DFT results

amorphous SiO2 with 4.1 OH per nm², (benzene)(1,3-cyclohexadiene)ruthenium adsorbed on a full inhibitor layer of bis(dimethylamino)dimethylsilane (bound by SiMe2(NMe2)2 + H* → SiC4H12N* + C2H7N; 2.1 per nm²), 1.45 nm² cell, gas at 10 Pa by transition-state theory on optB88-vdW//r2SCAN+rVV10 (remark: not checked against measurements; one patch of a glass that a learned potential made; the slab has a lower form; with estimated vibrations) -> log10 θ$_{eq}$ of the intact molecule at 250 °C, neglecting reactions -4.9
bare WC(0001), ending in W, bis(ethylcyclopentadienyl)ruthenium adsorbed on a full inhibitor layer of aniline (bound by aniline → C6H6N* + ½ H2; 3.4 per nm²), cell footprint 0.88 nm², gas pressure set to 10 Pa by transition-state theory on r2SCAN+rVV10 (remark: not checked against measurements; crowded by its periodic images; with estimated vibrations) -> log10 θ$_{eq}$ of the intact molecule at 250 °C, neglecting reactions -4.7
amorphous HfO$_{2}$ with 6.7 OH per 100 Å² of surface, imidazole adsorbed, cell footprint 1.19 nm², gas pressure set to 10 Pa by transition-state theory on HSE06-D3(BJ)//r2SCAN+rVV10 (remark: not checked against measurements; one patch of a glass that a learned potential made) -> log10 θ$_{eq}$ of the intact molecule at 250 °C, neglecting reactions -0.1
Ru(0001) (clean surface), (1-ethyl-1,4-cyclohexadiene)(ethylbenzene)ruthenium adsorbed on a full inhibitor layer of aniline (bound by aniline → C6H6N* + ½ H2; 1.9 per nm²), cell footprint 1.57 nm², gas pressure set to 10 Pa by transition-state theory on rev-vdW-DF2//r2SCAN+rVV10 (remark: not checked against measurements; with estimated vibrations) -> log10 θ$_{eq}$ of the intact molecule at 250 °C, neglecting reactions -7.0